Formula; Symmetry; System; Theory; Remark; Result
CH2CH(ads) → CH2C(ads) + H(ads) on hexagonal MoSi2(10-11) (Si termination); -; -; harmonic transition-state theory on optB88-vdW//rev-vdW-DF2; the same calculation in rev-vdW-DF2 missed its lab check on barriers; "200 °C forward rate constant, log10(k/s⁻¹) 2.1; 300 °C forward rate constant, log10(k/s⁻¹) 4.0; 400 °C forward rate constant, log10(k/s⁻¹) 5.4; log₁₀(k_−1/s⁻¹), reverse step, per site with θ = 1 for each reacting adsorbate, T = 300 °C 3.0"
second transition state in the aqueous cleavage of the Si-O bond of Si(OSiH3)2(NH2)-OSiH3 (a cluster model of silicon oxynitride) by water; -; "3 further explicit waters, in pure water, associative path; at this point: Si-O breaks and H transfer"; ωB97M-V/SMD//B3LYP-D4; -; "Si–O(leaving group) Wiberg bond index 0.10; charge of the central Si in Knizia's intrinsic atomic orbital scheme 1.91 e; IAO charge on the leaving O -1.05 e"
low-density non-crystalline InGaZnO4 (mass density 5.24 g/cm³); -; "O atom (bonded to 1 In, 2 Ga and 1 Zn; 3.98 Å from the defect) at an O vacancy (charge 0; the missing O was bonded to 2 In and 2 Zn; nearest metals In at 1.8 Å, In at 2.2 Å, Zn at 2.5 Å and Zn at 2.6 Å)"; HSE06 on r2SCAN geometries; "such values missed their lab check; a learned potential made the glass"; ¹⁷O C_Q -2.48 MHz
Al; Fm-3m; Rh on Al's site; r2SCAN; -; "relaxation volume in a 216-site supercell -7.2 Å3; separation between the defect atom and its nearest Al neighbour 2.77 angstrom"
amorphous WO3 surface bearing 4.1 OH groups per square nanometer, a model of the native oxide on W metal; -; full inhibitor layer of acetic acid (bound by AcOH + OH* → C2H3O2* + H2O), 1.46 nm² cell, 3.4 molecules per nm²; optB88-vdW//r2SCAN+rVV10; "r2SCAN+rVV10 missed its lab check on layers' densities and losses; another form might fill its gaps; one patch of a glass that a learned potential made"; "mean reaction energy, ΔE_rxn, per molecule -0.01 eV; reaction energy for reinstating the most weakly bound molecule in the layer 0.21 eV"
the reaction SiHOCH(CH2N(CH3)2)(CH3)* → SiOCH(CH2N(CH3)2)(CH3)* + H* on Ni-terminated δ-Ni2Si(100) (axes b < a < c); -; -; harmonic transition-state theory on r2SCAN+rVV10//rev-vdW-DF2; "the same calculation in rev-vdW-DF2 missed its lab check on barriers; no saddle, as the path falls straight to the products"; "200 °C forward rate constant, log10(k/s⁻¹) 12.6; 300 °C forward rate constant, log10(k/s⁻¹) 12.7; 400 °C forward rate constant, log10(k/s⁻¹) 12.8; log₁₀(k_−1/s⁻¹), reverse step, per site with θ = 1 for each reacting adsorbate, T = 300 °C 10.2"
a-SiO2 (4.1 OH/nm²); -; "surface O atom (bonded to H and Si, and to Zr of the adsorbate; donating an H bond to O; 1.3 Å below the adsorbate-free surface's top heavy atom; one of 2 alike) beside intact adsorbed ZrCl4, coverage 0.69 per nm²"; r2SCAN on r2SCAN+rVV10 geometries; "one small patch, and a learned potential made the glass; the surface is metastable, as it has a lower form"; "ground-state q_Bader(O) -1.47 e; Bader charge of O with the core hole (hole charge included) -0.89 e; range of initial-state O 1s core-level shifts among like atoms (max − min) 0.20 eV"
reaction YCl3(NH3)(g) → YCl3(g) + NH3(g); -; -; r2SCAN-D4//ωB97X-D3(BJ); not checked against measurements; bond dissociation energy at 0 K 1.46 eV
amorphous Ga-Zn-O with Ga:Zn = 1:2; -; "Zn atom (neighbours O at 1.95, 1.96, 2.02 and 2.10 Å; H at 1.86 Å; nearest metal Zn at 2.88 Å; 1.86 Å from the defect) at interstitial H (charge 0; as H on metal; nearest metals Zn at 1.9 Å, Zn at 1.9 Å, Zn at 2.8 Å, Ga at 2.9 Å and Ga at 3.4 Å)"; LAK on r2SCAN geometries; "a learned potential made the glass; the structure isn't a minimum in HSE06; the isotropic part lacks core polarization; this form is never the stable one in HSE06"; "isotropic HFCC of ⁶⁷Zn -37.2 MHz; ⁶⁷Zn hyperfine tensor eigenvalue closest to zero -22.9 MHz; intermediate-magnitude principal value of the ⁶⁷Zn hyperfine tensor -40.0 MHz; principal value of A(⁶⁷Zn) with the largest magnitude -48.8 MHz"
thermal atomic layer deposition of TaSi2 on the silicon-terminated (10-12) surface of TaSi2 from Ta(N(CH3)2)5 followed by Si3H8; -; doses: 10 Pa for 2 s then 100 Pa for 10 s, with 5 s purges; a mean-field microkinetic model on RPBE//rev-vdW-DF2 (worse than guessing on published processes); "this model missed its lab check; the model has no sink for the precursor's carbon, so any that stays limits growth; saturation is unsure, as dense layers rebuild the surface; no growth of TaSi2; that may be false, as this functional puts deposition too far uphill"; "net Si gain per ALD cycle at a substrate temperature of 100 °C 0.00 atoms/nm²; net Ta gain per ALD cycle at a substrate temperature of 100 °C 0.00 atoms/nm²; net Si gain per ALD cycle at a substrate temperature of 200 °C 0.00 atoms/nm²; net Ta gain per ALD cycle at a substrate temperature of 200 °C 0.00 atoms/nm²; net Si gain per ALD cycle at a substrate temperature of 300 °C 0.00 atoms/nm²; net Ta gain per ALD cycle at a substrate temperature of 300 °C 0.00 atoms/nm²"
isolated neutral P–Se atom pair; -; lowest electronic state found, spin-unrestricted; scalar-relativistic r2SCAN; -; "expectation value of the total spin-squared operator S² at r = 0.5 Å 3.75; expectation value of the total spin-squared operator S² at r = 0.6 Å 3.75; expectation value of the total spin-squared operator S² at r = 0.7 Å 0.80; expectation value of the total spin-squared operator S² at r = 0.8 Å 0.77; expectation value of the total spin-squared operator S² at r = 0.9 Å 0.77; expectation value of the total spin-squared operator S² at r = 1 Å 0.76"
O(2×2)/Ru(0001) surface with hcp-site O at 1/4 ML coverage; -; "I atom (bonded to 3 Ru of the surface; one of 3 alike) of reacted TiI4 (split into ITi (on O and Ru) and 3 × I (on Ru)), coverage 0.99 per nm²"; RPBE ΔSCF on r2SCAN+rVV10 geometries; "its lab check passed, but had no case like this; other products may be lower"; I 3d5/2 XPS peak position on a Fermi-referenced binding-energy scale calibrated with one measured line 619.76 eV
clean Mo(110); -; "reaction Hf(NMe2)4 → C8H23HfN4* + H* (by C-H scission; Hf(NMe2)4 = tetrakis(dimethylamido)hafnium) at a full inhibitor layer of acetylacetone (enol) (bound by Hacac → C5H7O2* + ½ H2; 3.3 per nm²), 1.54 nm² cell"; r2SCAN+rVV10; not checked against measurements; "ΔE‡ relative to the separated reactants 1.58 eV; activation barrier relative to the adsorbed state 2.34 eV; ETS(inhibited) − ETS(uninhibited), each at its best site 4.83 eV"
a-Al2O3 (7.2 OH/nm²); -; butyl(dimethylamino)dimethylsilane adsorbed, 2.22 nm² cell; transition-state theory on rev-vdW-DF2//r2SCAN+rVV10; "not checked against measurements; one patch of a glass that a learned potential made; the slab has a lower form"; "activation energy for molecular desorption from the Arrhenius equation at 250 °C 1.09 eV; common logarithm of k_des in s⁻¹ for the molecularly adsorbed species leaving intact at 150 °C 8.0; common logarithm of k_des in s⁻¹ for the molecularly adsorbed species leaving intact at 250 °C 10.5; common logarithm of k_des in s⁻¹ for the molecularly adsorbed species leaving intact at 350 °C 12.1"
amorphous In-Ga-O with In:Ga = 1:5; -; "H atom (neighbours Ga at 1.59 Å (which has 4 O); nearest O at 2.51 and 2.52 Å) at an O vacancy holding two H (charge 0; as two H on metals; the missing O was bonded to 1 In and 3 Ga; nearest metals Ga at 2.1 Å, Ga at 2.1 Å, In at 2.3 Å, Ga at 2.8 Å and In at 3.5 Å)"; HSE06 on r2SCAN geometries; "such values missed their lab check, which had only other elements; a learned potential made the glass"; "²H quadrupole coupling constant C_Q 0.065 MHz; asymmetry ηQ of the quadrupole coupling tensor 0.04"
freestanding Ga2O3 membrane with (100) faces and 6 cation layers, taken from the β polymorph (C2/m); -; indexed on a 12.2 × 3.0 × 5.8 Å cell, 2×1 cell, with 2 HF taken up on each face per 35 Å² cell; LDA on r2SCAN+rVV10 geometries; not checked against measurements; "surface energy (mean of both faces, relative to the crystal and free HF at 0 K) -0.3 J/m²; energy relative to the bulk β (C2/m) phase and free HF at 0 K -63.7 meV per cation; integral adsorption energy per HF, starting from the uncovered film (negative for exothermic uptake) -1.237 eV"
reaction of H3O⁺(aq) with the GeO2 model cluster GeCl2(OH)-OGeH3 that hydrolyzes the Ge–O bond; -; 3 further explicit waters, etchant at 1 mol/L, associative path; LC-ωPBE-D3(BJ)/SMD//B3LYP-D4; this method missed its lab check; "largest free energy barrier at 25 °C measured from the reactants or any preceding minimum 62.5 kJ mol⁻¹; per-bond log10 TST rate (rate in s⁻¹) for 1 M etchant at T = 25 °C 1.8"
dissociation of Al(Me-amd)I* into Al(Me-amd)* and I* on Al/Ni-terminated NiAl(110); -; Me-amd: N,N'-dimethylacetamidinate; r2SCAN+rVV10//rev-vdW-DF2; "the same calculation in rev-vdW-DF2 missed its lab check; the saddle has no imaginary mode on a rigid slab"; forward activation barrier from the adsorbed reactant 0.11 eV
dissociation of adsorbed SiFCH3 into adsorbed CH3 and SiF on the Si-terminated (112) surface of tetragonal WSi2; -; -; harmonic transition-state theory on RPBE//rev-vdW-DF2; -; "200 °C forward rate constant, log10(k/s⁻¹) -0.8; 300 °C forward rate constant, log10(k/s⁻¹) 1.5; 400 °C forward rate constant, log10(k/s⁻¹) 3.2"
aqueous-phase hydrolysis by H2O of the Si–O bond of the SiO_xN_y model cluster Si(NHSiH3)(OSiH3)(OH)-OSiH3; -; 3 further explicit waters, in pure water, associative path; PBE0-D3(BJ)/SMD//B3LYP-D4; "this method missed its lab check; in ωB97M-V/SMD it lies below a neighboring minimum, so is no barrier from that side"; "ΔG of TS1 for Si-O bond formation at 25 °C with respect to the separate reactants 50.3 kJ mol⁻¹; ΔG(separated reactants → TS2) at 25 °C (H transfer) 74.3 kJ mol⁻¹; ΔG‡ for H transfer via TS3 measured from the separated reactants at 25 °C 74.4 kJ mol⁻¹; ΔG‡ of TS4 (Si–O bond scission) measured from the separated reactants at 25 °C 75.4 kJ mol⁻¹"
Sb adatom on Cu(100); -; -; transition-state theory on RPBE with r2SCAN+rVV10's prefactor; the same calculation in r2SCAN+rVV10 missed its lab check on barriers; "hopping rate per path in the easiest direction at 25 °C 54 s⁻¹; hopping rate per path in the easiest direction at 100 °C 7600 s⁻¹; hopping rate per path in the easiest direction at 250 °C 2.1e+06 s⁻¹; hopping rate per path in the easiest direction at 400 °C 4.8e+07 s⁻¹"
all-amorphous HfO2-on-SiO2 stack; -; mean line of the regular Si atoms inside the amorphous SiO2 in a stack; PBEsol ΔSCF on HSE06 geometries; one small model of the interface; EB(Si 2p) with respect to the VBM of a-HfO2, calibrated with a single experimental peak 100.97 eV
Si(100)-(2×1), with one H on each dimer atom; -; etch step (*Si)2(*SiH)SiCl + HCl(g) → (*Si)(*SiH)SiCl2 + *SiH (HCl breaking the Si-Si back bond), 1.18 nm² cell; transition-state theory on RPBE//r2SCAN+rVV10; "r2SCAN+rVV10 missed its lab check on barriers; other bonds change too"; "log10 of the rate in s⁻¹ at which a free site reacts over the barrier with the gas at 1 Torr, 25 °C -27.2; log10 of the rate in s⁻¹ at which a free site reacts over the barrier with the gas at 1 Torr, 250 °C -14.3; log10 of the rate in s⁻¹ at which a free site reacts over the barrier with the gas at 1 Torr, 600 °C -7.3"
Pca2₁ ZrO2 with 3.12% Mg on cation sites, compensated by vacancies on 1.56% of O sites; -; (111) film at -3% biaxial strain, one quasi-random Zr31MgO63 cell, uniform polarization reversal with the polar and spacer layers swapping roles; r2SCAN+rVV10; -; "V‡ per cation site 33.15 Å3; theoretical VBM–CBM gap (at the transition state) 4.1 eV"
rutile cell of 8 TiO2 formula units with 2 Ti replaced with Al and 1 O atom removed; -; lowest arrangement found, (110) film clamped to the lattice of SnO2, space group P1, the ideal rutile cell's axes a ≤ b, single domain at 0 K and fixed strain; r2SCAN+rVV10 with PBEsol's Born charges and ε∞; "this method missed its lab check; the cell is polar, so this may be a frozen ferroelectric's response; undoped rutile TiO2 comes out much too soft"; "min. principal dielectric constant (static) 31.0; middle eigenvalue of ε_static 50.4; highest principal value of the static permittivity tensor 57.6"
gas-phase reaction Sn(NEt2)4 → Sn(NEt2)3 + NEt2; -; -; PBE0-D3(BJ); not checked against measurements; "BDE at 298 K 217.6 kJ mol⁻¹; molar reaction entropy Δ_rS_m at 298 K and 1 bar 235 J/(mol K)"
gaseous Fe(CO)3; -; name: tricarbonyliron; B2GP-PLYP-D3(BJ)//ωB97X-D3(BJ); "not checked against measurements; the double hybrid and the other functionals disagree; spin-contaminated"; vertical first electron affinity -0.25 eV
ZnO (P63mc) at a doping level of 1.2×10²¹ cm⁻³ (2.78% substitution of Zn by Ta); -; periodic array of neutral dopants, at the undoped r2SCAN lattice, site symmetry 3m, no spin-orbit coupling; LAK on r2SCAN geometries; "not checked against measurements; its carriers are neither clearly free nor bound"; "centre of the Ta d level in the conduction band measured from the top of the valence band 4.19 eV; energy above the valence band edge of the bottom of the conduction-band Ta d level 3.89 eV; energy above the valence band edge of the top of the Ta d level in the conduction band 4.80 eV; electron occupancy of the resonant Ta d level in the CB 0.0 %; degree of localisation on Ta of the Ta d level in the conduction band 45 %"
polar orthorhombic (Pca21) HfO2 with Lu on 12.5% of the cation sites and Nb on 12.5% of the cation sites; -; stress-free, one quasi-random Hf24Lu4Nb4O64 cell; LDA; -; "mean static relative permittivity at constant strain 22.8; static relative permittivity εr along the long axis a at constant strain 20.6; static relative permittivity εr along the b axis at constant strain 25.3; static dielectric tensor component ε33 at fixed strain, with 3 along the polar axis c 22.4"
wurtzite AlN; P63mc; C on N's site next to Si on Al's site, charge 0; r2SCAN; such values missed their lab check, which had only other elements; "initial-state Al 2p core-level binding energy shift relative to the pristine crystal, averaged over 2 atoms at 2.4 Å from the defect center (lower value of 2 inequivalent site types at that distance) -0.49 eV; Al 2p BE shift vs. defect-free bulk in the initial-state approximation (single atom 2.4 Å from the defect centre, higher-valued of 2 environments at this distance) -0.43 eV; initial-state Al 2p core-level shift ΔEB with respect to the perfect crystal for the atom at 2.9 Å from the defect centre 0.20 eV; initial-state Al 2p core-level binding-energy shift relative to the perfect crystal, averaged over 4 atoms 3.2 Å from the defect center 0.18 eV; initial-state Al 2p core-level binding-energy shift relative to the perfect crystal, averaged over 2 atoms 3.6 Å from the defect center 0.15 eV"
amorphous In-Ga-O with In:Ga = 3:1; -; "O atom (bonded to 4 In; 2.90 Å from the defect) at an O vacancy holding one H (charge +1; as H on metal; the missing O was bonded to 3 In; nearest metals In at 2.0 Å, In at 2.1 Å, In at 2.2 Å, In at 3.7 Å and In at 3.7 Å)"; HSE06 on r2SCAN geometries; "such values missed their lab check; a learned potential made the glass"; ¹⁷O C_Q 3.66 MHz
surface-bound NH2 on the mixed Al/Co-terminated (110) plane of CoAl; -; 0.91 nm² cell; rev-vdW-DF2; "not checked against measurements; the program warned about an electronic state"; adsorbate formation energy averaged over the layer, 6.6 nm⁻², with chemical potentials set by NH3(g) and H2(g) -0.54 eV